Simulation summary

Q: What does DFT-PBEsol give for MgScTiS4 (Imma)?
A: The density of states within about 0.4 eV of the Fermi energy is 0.484 states/eV per atom, the spin polarization P close to the Fermi level is 41.40 %, the Voigt–Reuss–Hill shear modulus is 22.80 GPa, the E_Hill is 62.02 GPa, the highest spin magnetic moment among all atomic sites is 0.526 μB and the ν (Hill average) is 0.360.

Task: estimate the DFT-PBEsol result for the Ni(Ti) defect in cubic MgTi2O4 (12.5% Ni-doped).
Answer: density of states within about 0.4 eV of the Fermi energy 0.546 states/eV per atom, spin polarization P close to the Fermi level -12.10 %, total magnetic moment per cell 2.304 μB and highest spin magnetic moment among all atomic sites 1.335 μB

Q: What does optB88-vdW give for a neutral Ca interstitial in CaC6 (P63/mmc) (42-atom cell) (remark: doubtful: the cell, or its vacuum, may be too small for this result)?
A: The density of states within about 0.4 eV of the Fermi energy is 0.189 states/eV per atom.

Q: What does DFT-PBEsol give for the neutral V(Mo) defect in Mo3Zn (#223) (periodic cell with 32 atoms)?
A: The density of states within about 0.4 eV of the Fermi energy is 0.728 states/eV per atom.

Q: What does DFT-PBEsol give for the Pd(Ag) defect in Ti2Ag (#139) (site fraction 1/9)?
A: The density of states within about 0.4 eV of the Fermi energy is 0.779 states/eV per atom.

Task: estimate the r2SCAN+D3(BJ)-ATM result for Au4Sn3Sb (#25).
Answer: density of states within about 0.4 eV of the Fermi energy 0.416 states/eV per atom

Q: What does DFT-PBEsol give for a neutral Ca vacancy (14-fold site) in Ca5Ga2Al (Fmmm) (32-atom cell)?
A: The density of states within about 0.4 eV of the Fermi energy is 0.879 states/eV per atom.

Task: estimate the DFT-PBEsol result for the S(As) defect (site 2 of 2) in Y4SiAs2Se (#119) (site fraction 1/8).
Answer: density of states within about 0.4 eV of the Fermi energy 0.207 states/eV per atom

Task: estimate the MS0 result for Nb12AlSi5C6 (#189) (remark: doubtful: the average over energy may be far from the value at the Fermi level itself, and can even change the other way).
Answer: density of states within about 0.4 eV of the Fermi energy 0.370 states/eV per atom

Q: What does GFN1-xTB (tight binding) give for Mo3ReS4Se4 (#44) (remark: doubtful: it relaxed to a cell whose proportions differ from the given one's by over 8%)?
A: The density of states within about 0.4 eV of the Fermi energy is 0.254 states/eV per atom.

Task: estimate the DFT-PBEsol result for NbVMo6 (#123).
Answer: density of states within about 0.4 eV of the Fermi energy 0.551 states/eV per atom

Q: What does DFT-r2SCAN give for a neutral Pt-on-Si antisite (4-fold site) in Sr2Pt4NiSi3 (P-4m2) (30-atom cell)?
A: The density of states within about 0.4 eV of the Fermi energy is 0.562 states/eV per atom.